Calculated properties

We ran DFT (r2SCAN) on Ta2ScK3O9 (P-3m1, #164) and found that its energy of formation is -2.67 eV/atom.
We ran DFT (PBEsol) on the (100) surface of Y3Cu2 (Cmmm) (8.9 Å film) and found that its surface energy is 1.23 J/m2.
When Mg_{Zr}^{0} in Zr3MgN (Pm-3m, #221) (supercell size: 35 atoms, reference: pure elements) is calculated with hybrid DFT (HSE06) (remark: doubtful: it includes the strain energy of another functional's geometry), the defect formation energy is 1.05 eV.
When NiYP2 (I-4m2, #119) is calculated with GAM, the density of states within about 0.4 eV of the Fermi level is 0.313 states/eV per atom.
When Pd2Pt4Mg2B (I4/mmm, #139) is calculated with PET-OMAD-S (machine-learned potential), the lowest optical phonon at the zone centre (negative if imaginary) is 63.22 cm⁻¹.
When the barium tungstate(001) surface (P21/m, #11) (film thickness 7.3 Å) is calculated with hybrid DFT (HSE06), the electron affinity is 2.91 eV.
When Al_{Sc} in wolframite-type scandium tantalate (sublattice concentration 1/4) is calculated with DFT (PBEsol), the substitution energy is 1.98 eV.
When Br_{S}^{0} in TaRbSBr4 (C2, #5) (calculated in a cell of 28 atoms) is calculated with DFT (LDA), the net spin moment of the cell is 1 μB and the largest spin moment on one atom is 0.491 μB.
We ran DFT (r2SCAN) on the (001) surface of Sc2ZrN3 (Immm) (19.1 Å film) and found that its calculated band gap is 0.00 eV.
When the GaIrGe2(110) surface (Cmcm, #63) (film thickness 7.1 Å) is calculated with HSEsol, the calculated band gap is 0.00 eV.
We ran hybrid DFT (HSE06) on PtCu3 (Fmmm) and found that its volume is 12.8 Å³/atom.
We ran r2SCAN+SOC on SrPt3P (C2/m) and found that its density of states within about 0.4 eV of the Fermi level is 0.395 states/eV per atom.